Calculated properties

Calculations on the gas-phase dissociative electron attachment e⁻ + WCl3(OH) → WCl3⁻ + OH with B2GP-PLYP-D3(BJ)//ωB97X-D3(BJ) (remark: not checked against measurements) yield an Eth (thermochemical, 0 K) of 2.49 eV. Calculations on the gas-phase ion-pair formation e⁻ + HfCl4(SMe2) → HfCl3(SMe2)⁺ + Cl⁻ + e⁻ with r2SCAN-D4//ωB97X-D3(BJ) (remark: not checked against measurements) yield an Eth (thermochemical, 0 K) of 7.27 eV. Calculations on the gas-phase dissociative ionization e⁻ + Rh(Me-amd)(C2H4)2 → Rh(C2H4)2 + Me-amd⁺ (rearranged) + 2 e⁻ (Me-amd: N,N'-dimethylacetamidinato) with ωB97M-V//ωB97X-D3(BJ) (remark: not checked against measurements) yield an Eth (thermochemical, 0 K) of 11.33 eV. With ωB97M-V//ωB97X-D3(BJ), we obtain for gas-phase negative ion formation via e⁻ + AlH3(C2H4) → AlH2(C2H4) + H⁻ (remark: not checked against measurements) an Eth (thermochemical, 0 K) of 2.10 eV. Calculations on the gas-phase electron–GeS2 collision process yielding the GeS⁺ fragment ion, a neutral S atom and 2 free electrons with B2GP-PLYP-D3(BJ)//ωB97X-D3(BJ) (remark: not checked against measurements) yield an Eth (thermochemical, 0 K) of 12.61 eV. With ωB97M-V//ωB97X-D3(BJ), we obtain for the gas-phase dissociative ionization e⁻ + CHFI → CHI + F⁺ + 2 e⁻ (remark: not checked against measurements; a ground state's spin is unsure) an Eth (thermochemical, 0 K) of 22.28 eV. With r2SCAN-D4//ωB97X-D3(BJ), we obtain for the gas-phase dissociative ionization e⁻ + Hf(MeCp)2Me(OMe) → Hf(MeCp)2(OMe) + CH3⁺ + 2 e⁻ (remark: not checked against measurements) an Eth (thermochemical, 0 K) of 12.72 eV. Calculations on the gas-phase EI fragmentation pathway NbF5(C2H4) + e⁻ → [NbF5]⁺ + C2H4 + 2e⁻ with B2GP-PLYP-D3(BJ)//ωB97X-D3(BJ) (remark: not checked against measurements) yield an Eth (thermochemical, 0 K) of 13.61 eV. With CCSD(T)//ωB97X-D3(BJ), we obtain for the gas-phase electron-impact dissociative ionization SiHFBrI + e⁻ → Br⁺ + SiHFI + 2e⁻ (remark: not checked against measurements) an Eth (thermochemical, 0 K) of 15.65 eV. Calculations on the gas-phase dissociative ionization e⁻ + AlMe2(OSiMe3) → AlMe2 + OSiMe3⁺ (rearranged) + 2 e⁻ with ωB97M-V//ωB97X-D3(BJ) (remark: not checked against measurements) yield an Eth (thermochemical, 0 K) of 11.88 eV. With PBE0-D3(BJ)//ωB97X-D3(BJ), we obtain for the gas-phase dissociative electron attachment e⁻ + InHEt → InH + C2H5⁻ (remark: not checked against measurements) an Eth (thermochemical, 0 K) of 1.31 eV. With CCSD(T)//ωB97X-D3(BJ), we obtain for the gas-phase electron-impact dissociative ionization TaBr2 + e⁻ → Br⁺ + TaBr + 2e⁻ (remark: not checked against measurements; includes a large, rough spin-orbit shift; a ground state's spin is unsure) an Eth (thermochemical, 0 K) of 16.05 eV. Calculations on the gas-phase ion-pair formation e⁻ + PMe2 → PMe⁺ + CH3⁻ + e⁻ with CCSD(T)//ωB97X-D3(BJ) (remark: not checked against measurements) yield an Eth (thermochemical, 0 K) of 11.67 eV. With r2SCAN-D4//ωB97X-D3(BJ), we obtain for the gas-phase dissociative ionization e⁻ + SnCl2(OMe) → SnCl2⁺ + OCH3 + 2 e⁻ (remark: not checked against measurements) an Eth (thermochemical, 0 K) of 11.14 eV. With ωB97M-V//ωB97X-D3(BJ), we obtain for the gas-phase dissociative ionization e⁻ + AlEtCl → AlEt⁺ + Cl + 2 e⁻ (remark: not checked against measurements) an Eth (thermochemical, 0 K) of 11.00 eV. Calculations on the gas-phase electron-impact dissociative ionization PCl5 + e⁻ → Cl⁺ + PCl4 + 2e⁻ with CCSD(T)//ωB97X-D3(BJ) (remark: not checked against measurements) yield an Eth (thermochemical, 0 K) of 15.28 eV.